Computed values

## AgAl$_5$ [P3m1, #156], Ge$_{Al}$ center (site 6 of 10), 1 out of 40
LAK results
N(E) within ~0.4 eV of E$_F$: 0.342 states/eV per atom

## SrTiVO$_5$ [C2/c, #15], Ti$_{V}^{0}$ center, 32-site supercell
SOGGA results
N(E) within ~0.4 eV of E$_F$: 0.311 states/eV per atom
spin polarization near the Fermi level: 62.47 %
net spin magnetization integrated over the cell: 2.992 μ_B
max. atomic spin moment m$_s$: 0.708 μ_B

## Mg$_3$Pt$_3$Al$_2$ [P6$_3$/mcm, #193], Pt$_{i}^{0}$ center, 32-site supercell
DFT (r2SCAN) results
N(E) within ~0.4 eV of E$_F$: 0.331 states/eV per atom

## Mg$_4$Pd$_2$Sn$_5$ [P2/m, #10]
AM05 results
N(E) within ~0.4 eV of E$_F$: 0.393 states/eV per atom

## PdPt$_{11}$Te$_6$ [P1, #1], dopants far apart
DFT (PBEsol) results
N(E) within ~0.4 eV of E$_F$: 0.466 states/eV per atom

## RhCo$_2$Ni$_3$Al$_6$ [Amm2, #38], Fe$_{Co}$ center (site 2 of 2), 1 out of 4
DFT-LDA results
N(E) within ~0.4 eV of E$_F$: 0.482 states/eV per atom

## Au3Cu7 [P-1]
r²SCAN+SOC results
N(E) within ~0.4 eV of E$_F$: 0.278 states/eV per atom

## Mg$_5$HfAu$_6$ [P$\bar{1}$, #2]
DFT (PBEsol) results
N(E) within ~0.4 eV of E$_F$: 0.364 states/eV per atom

## Nb$_5$Te$_4$ [I4/m, #87], substitutional vanadium impurity at the Nb site (7-fold site), 1 out of 15
DFT (PBEsol) results
N(E) within ~0.4 eV of E$_F$: 0.657 states/eV per atom

## Ir$_3$Te$_2$ [R32, #155]
DFT (r2SCAN) results
N(E) within ~0.4 eV of E$_F$: 0.729 states/eV per atom

## HfZr$_3$TiN$_5$ [I4mm, #107]
MN15-L results
N(E) within ~0.4 eV of E$_F$: 0.339 states/eV per atom

## CaCuBN [P4/nmm, #129], V$_{B}^{0}$ center, 32-site supercell
HISS results
N(E) within ~0.4 eV of E$_F$: 0.202 states/eV per atom

## Ag$_6$SnSb [P4/mmm, #123], Pb$_{Sn}$ center, 1 out of 4
DFT-LDA results
remark: doubtful
N(E) within ~0.4 eV of E$_F$: 0.276 states/eV per atom

## In5Te6 [C2/m], neutral C interstitial, 33-atom cell
vdW-DF2 results
N(E) within ~0.4 eV of E$_F$: 0.289 states/eV per atom

## AuGa [Pnma, #62], Ni$_{Au}$ center, 1 out of 16
HSE12 results
N(E) within ~0.4 eV of E$_F$: 0.204 states/eV per atom

## Sr$_3$Pd$_7$Si$_2$ [C2/m, #12]
r²SCAN+SOC results
N(E) within ~0.4 eV of E$_F$: 0.376 states/eV per atom